We ran DFT (LDA) on cubic ZnRbSb (F-43m) and found that its average volume per atom is 28.5 Å³/atom.
We ran DFT-PBEsol on rhombohedral TlBa2RbI6 (R3) and found that its average volume per atom is 51.1 Å³/atom.
We ran DFT-PBEsol on monoclinic AlAgSTe (Cc) and found that its average volume per atom is 24.9 Å³/atom.
When rhombohedral Mo4Ti3 (R-3m) is calculated with DFT-PBEsol, the average volume per atom is 15.4 Å³/atom.